CrMn15O32 (C2/m); r2SCAN+U; 300 K effective density of valence-band states NV: 7.9e+20 per cm³; valence-band separation Ev1 − Ev2 within the VBM spin channel: 0.00 eV; energy separation between the spin-up and spin-down valence-band maxima: 0.57 eV
CoPa2MoO8 (I-4); r2SCAN+U; 300 K effective density of valence-band states NV: 5.2e+20 per cm³; valence-band separation Ev1 − Ev2 within the VBM spin channel: 0.09 eV; energy separation between the spin-up and spin-down valence-band maxima: 0.83 eV